Crystal	Case	Method	Remark	log10(r/s⁻¹) for barrier crossing per vacant site from the gas at 1 Torr and 25 °C	log10(r/s⁻¹) for barrier crossing per vacant site from the gas at 1 Torr and 250 °C	log10(r/s⁻¹) for barrier crossing per vacant site from the gas at 1 Torr and 600 °C
low-cristobalite SiO₂(101) with 4.9 NH₂ per square nanometre	etch step (*O)SiF3 + HCl(g) → *OH + SiClF3(g) (HCl breaking the last Si-O back bond; once the site has reacted with 2 HF), 1.63 nm² cell	transition-state theory on HSE06-D3(BJ)//r²SCAN+rVV10 with a CCSD(T) cluster correction	r2SCAN+rVV10 missed its lab check on barriers; a higher saddle may lie on the way; the surface is metastable, as it has a lower form	-18.4	-9.6	-4.9